{"compound": "Pd4PtSnP", "space_group": "P4/nmm", "method": "r²SCAN", "cell volume per atom [Å³/atom]": 15.7}
{"compound": "SiTe6Zn4", "space_group": "P-42m", "system": "H in an interstitial position", "method": "the study of a defect (r²SCAN+rVV10, against HSE06's band edges)", "mid-gap defect formation energy in the most favourable chemical-potential limit [eV]": 1.62, "defect formation energy of interstitial hydrogen in the +1 charge state for E_F at the top of the valence band [eV]": 0.84}